AlCsSi [P$\bar{6}$m2] was studied in DFT-r2SCAN, where its calculated VBM–CBM gap equals 0.31 eV.
CsLuSeTe [R3m] was studied in DFT (LDA), where its electron band mass equals 0.43 m_e.
Within PET-OMAD-S (machine-learned potential), AlBGa$_{2}$P$_{4}$ [I$\bar{4}$2m] is found to have a direction-averaged lattice contribution to the thermal conductivity at 300 K of 43.02 W/m-K, an in-plane (⊥ c) lattice thermal conductivity at 300 K of 46.36 W/m-K, a lattice thermal conductivity κ$_{L}$ along c at 300 K of 36.33 W/m-K and an average lattice thermal conductivity of the isotopically pure crystal at 300 K of 44.87 W/m-K.
Within DD-r2SCANH, Cd$_{2}$HgS$_{2}$Se$_{2}$Zn [Pmm2] is found to have a calculated VBM–CBM gap of 1.66 eV.
CoGe$_{2}$ [Cmce] ((001) in-plane biaxial strain of +1.5%) was studied in DFT-PBEsol, where its V/N equals 14.3 A^3/atom.
In$_{2}$NV$_{6}$ [Fm$\bar{3}$m] was studied in DFT-PBEsol, where its density of states within about 0.2 eV of the Fermi energy equals 0.964 states/eV per atom, its elastic stiffness coefficient c$_{11}$ equals 190.4 GPa, its elastic stiffness coefficient c$_{12}$ equals 191.9 GPa and its elastic stiffness coefficient c$_{44}$ equals 104.1 GPa.
Cs₂AuBr [R3̄m] was studied in SevenNet-0 (machine-learned potential), where its V/N equals 51.4 A^3/atom.
Ga3TeSe2 [Cm] was studied in rVV10, where its shear modulus (VRH average) equals 15.46 GPa, its E$_{Hill}$ equals 39.26 GPa and its Poisson's ratio (Voigt–Reuss–Hill average) equals 0.270.